Calculated properties

hexagonal Y3NiIr2In3 in P-62m, Ru as a dilute alloying solute / DFT (r2SCAN) (remark: it replaces Ir) / E_sol at the solubility limit: 0.15 eV / volume change ΔV: -0.5 Å³ per solute atom
hexagonal pentatitanium trisilicide, dilute B-for-Si substitution (B_Si) / DFT (r2SCAN) / E_sol at the solubility limit: 0.92 eV / volume change ΔV: -7.2 Å³ per solute atom
D019 Mn3Ga in P63/mmc, dilute Si solute / DFT (r2SCAN) (remark: it replaces Ga) / E_sol at the solubility limit: 0.55 eV / volume change ΔV: -4.6 Å³ per solute atom
tetragonal SrNiSn3 in I4mm, Co as a dilute alloying solute / DFT (r2SCAN) (remark: it replaces Ni) / E_sol at the solubility limit: 0.24 eV / volume change ΔV: -1.9 Å³ per solute atom
rock-salt scandium monoselenide in Fm-3m, Mn as a dilute alloying solute / DFT (r2SCAN) (remark: it replaces Se) / E_sol at the solubility limit: 0.62 eV / volume change ΔV: 7.4 Å³ per solute atom
Cu9In4 in P-43m, dilute S solute / DFT (r2SCAN) (remark: it replaces Cu) / E_sol at the solubility limit: 1.73 eV / volume change ΔV: 6.1 Å³ per solute atom
alpha-yttrium dicarbide, dilute Ti-for-Y substitution (Ti_Y) / DFT (r2SCAN) / E_sol at the solubility limit: 2.64 eV / volume change ΔV: -8.0 Å³ per solute atom / μ_solute: 0.8 μ_B
hexagonal Mn3Sn, Fe as a dilute alloying solute / DFT (r2SCAN) (remark: it replaces Mn) / E_sol at the solubility limit: 0.21 eV / volume change ΔV: -4.2 Å³ per solute atom / μ_solute: 2.8 μ_B
cubic Ba2Ir3O9 in I23, Zn as a dilute alloying solute / DFT (r2SCAN) (remark: it replaces Ir) / E_sol at the solubility limit: 1.60 eV / volume change ΔV: 0.4 Å³ per solute atom
orthorhombic CaPdIn2 in Cmcm, Si as a dilute alloying solute / DFT (r2SCAN) (remark: it replaces In) / E_sol at the solubility limit: 0.60 eV / volume change ΔV: -8.7 Å³ per solute atom
orthorhombic Zr3AlN in Cmcm, Ga as a dilute alloying solute / DFT (r2SCAN) (remark: it replaces Al) / E_sol at the solubility limit: 0.02 eV / volume change ΔV: -1.3 Å³ per solute atom
Y5In2Bi2 in Cmce, dilute Ni solute / r2SCAN+rVV10 (remark: it replaces In) / E_sol at the solubility limit: 0.37 eV / volume change ΔV: -13.1 Å³ per solute atom
cubic Ti3AlC4 in Pm-3m, Mn as a dilute alloying solute / DFT (r2SCAN) (remark: it replaces Al) / E_sol at the solubility limit: -1.21 eV / volume change ΔV: -2.1 Å³ per solute atom / μ_solute: 2.5 μ_B
tetragonal NbP (niobium monophosphide) in I41md, Si as a dilute alloying solute / DFT (r2SCAN) (remark: it replaces P) / E_sol at the solubility limit: 0.87 eV / volume change ΔV: 2.2 Å³ per solute atom
B20 iron monosilicide, V as a dilute alloying solute / DFT (r2SCAN) (remark: it replaces Fe) / E_sol at the solubility limit: 0.58 eV / volume change ΔV: 3.6 Å³ per solute atom / μ_solute: 0.9 μ_B
CsCl-type nickel monoaluminide, Nb as a dilute alloying solute / DFT (r2SCAN) (remark: it replaces Al) / E_sol at the solubility limit: 0.66 eV / volume change ΔV: 7.3 Å³ per solute atom
tetragonal Fe7Al in I4/mmm, V as a dilute alloying solute / DFT (r2SCAN) (remark: it replaces Al) / E_sol at the solubility limit: 0.02 eV / volume change ΔV: -1.1 Å³ per solute atom / μ_solute: -1.8 μ_B
cubic Zr4Fe2N in Fd-3m, P as a dilute alloying solute / DFT (r2SCAN) (remark: it replaces Fe) / E_sol at the solubility limit: 0.75 eV / volume change ΔV: 4.2 Å³ per solute atom
L12 Cu3Ag in Pm-3m, Y as a dilute alloying solute / DFT (r2SCAN) (remark: it replaces Ag) / E_sol at the solubility limit: 1.43 eV / volume change ΔV: 10.8 Å³ per solute atom
tetragonal CaLaCo4B4 in P4/mmm, Cr as a dilute alloying solute / DFT (r2SCAN) (remark: it replaces Co) / E_sol at the solubility limit: 1.46 eV / volume change ΔV: 4.1 Å³ per solute atom / μ_solute: 1.8 μ_B
δ-Sb2Te, Ru as a dilute alloying solute / r2SCAN+rVV10 (remark: it replaces Sb) / E_sol at the solubility limit: 1.15 eV / volume change ΔV: -21.2 Å³ per solute atom
hexagonal Fe3Sn, Al as a dilute alloying solute / DFT (r2SCAN) (remark: it replaces Sn) / E_sol at the solubility limit: 0.20 eV / volume change ΔV: -6.2 Å³ per solute atom / μ_solute: -0.1 μ_B
AlB2-type manganese diboride, Cu as a dilute alloying solute / DFT (r2SCAN) (remark: it replaces Mn) / E_sol at the solubility limit: 1.68 eV / volume change ΔV: 2.1 Å³ per solute atom / μ_solute: 0.2 μ_B
rhombohedral YNi12B6 in R-3m, Cu as a dilute alloying solute / DFT (r2SCAN) (remark: it replaces Ni) / E_sol at the solubility limit: 0.24 eV / volume change ΔV: 1.3 Å³ per solute atom